At the r2SCAN+rVV10 level, a substitutional tellurium impurity at the selenium site (next to 1 Pt and 2 Ti) in TiPtS$_2$Se$_2$ [Pm] (1 in 8) shows a lattice constant a of 5.919 Å, a lattice constant b of 3.559 Å, a lattice constant c of 5.951 Å, a mean distance from the doped site to its 3 nearest neighbours of 2.770 Å and a change in volume per atom of 1.400 %.
According to DFT (r2SCAN), Ca$_2$Ir$_3$Si [R-3m] has a lattice constant a of 5.495 Å and a lattice constant c of 11.84 Å.
According to DFT-PBEsol, a substitutional niobium impurity at the silicon site in Ni$_3$Si [Pm-3m] (1 in 8) has a lattice constant a of 3.483 Å, a mean distance from the doped site to its 12 nearest neighbours of 2.507 Å and a change in volume per atom of 1.930 %.
According to DFT (r2SCAN), Pt substituting for Pd in CoPdZn6 [P4/mmm] (1 in 4) has a lattice constant a of 3.867 Å, a lattice constant c of 7.159 Å, a mean distance from the doped site to its 12 nearest neighbours of 2.706 Å and a change in volume per atom of 1.779 %.
At the DFT (r2SCAN) level, a substitutional aluminum impurity at the zinc site (site 1 of 2) in HgZn$_2$S$_3$ [R3m] (1 in 8) shows a lattice constant a of 3.904 Å, a lattice constant c of 29.81 Å, a mean distance from the doped site to its 4 nearest neighbours of 2.302 Å and a change in volume per atom of 1.407 %.
At the DFT (r2SCAN) level, In$_5$P$_3$S$_3$ [Pm] shows a lattice constant a of 4.102 Å, a lattice constant b of 12.27 Å and a lattice constant c of 5.847 Å.
According to DFT (r2SCAN), a substitutional hafnium impurity at the tantalum site (next to 8 Ta) in Ta$_7$Mo$_5$ [Cmmm] (1 in 14) has a lattice constant a of 6.523 Å, a lattice constant b of 19.48 Å, a lattice constant c of 3.217 Å, a mean distance from the doped site to its 8 nearest neighbours of 2.884 Å and a change in volume per atom of 0.787 %.
At the r2SCAN+rVV10 level, Pd$_4$Te$_5$S$_3$ [P3m1] shows a lattice constant a of 3.891 Å and a lattice constant c of 19.84 Å.
At the DFT (r2SCAN) level, a substitutional molybdenum impurity at the tungsten site in WRh$_3$ [P6$_3$/mmc] (1 in 6) shows a lattice constant a of 5.465 Å, a lattice constant c of 4.341 Å, a mean distance from the doped site to its 12 nearest neighbours of 2.708 Å and a change in volume per atom of -0.043 %.
According to DFT (r2SCAN), a substitutional arsenic impurity at the nitrogen site in Ag$_3$NO$_3$Se [R3c] (1 in 4) has a lattice constant a of 8.559 Å, a lattice constant c of 11.81 Å, a mean distance from the doped site to its nearest neighbour of 2.430 Å and a change in volume per atom of 4.597 %.
At the DFT (r2SCAN) level, In$_3$AlP$_4$ [R-3m] shows a lattice constant a of 3.807 Å and a lattice constant c of 37.41 Å.
At the DFT (r2SCAN) level, a substitutional cobalt impurity at the germanium site in D03 Fe$_3$Ge (1 in 8) shows a lattice constant a of 5.755 Å, a mean distance from the doped site to its 8 nearest neighbours of 2.428 Å and a change in volume per atom of 0.135 %.
At the DFT-PBEsol level, a film, in (110) orientation, of Sc$_3$AuAl$_2$ (about 10 Å thick) shows a lattice constant a of 4.801 Å, a lattice constant b of 9.826 Å, a mean distance to the nearest neighbour of 2.840 Å and a height between the outermost atoms of 7.684 Å.
At the DFT (r2SCAN) level, a substitutional platinum impurity at the silver site in Rb$_2$AgBr$_3$ [Pnma] (1 in 8) shows a lattice constant a of 9.504 Å, a lattice constant b of 4.735 Å, a lattice constant c of 18.81 Å, a mean distance from the doped site to its 4 nearest neighbours of 2.620 Å and a change in volume per atom of 0.142 %.
At the DFT (r2SCAN) level, HfTaGe [I4/mmm] shows a lattice constant a of 3.855 Å and a lattice constant c of 14.71 Å.
At the DFT (r2SCAN) level, a substitutional gallium impurity at the zinc site in CdHg$_2$ZnTe$_4$ [P-42m] (1 in 4) shows a lattice constant a of 6.470 Å, a lattice constant c of 6.483 Å, a mean distance from the doped site to its 4 nearest neighbours of 2.691 Å and a change in volume per atom of 1.130 %.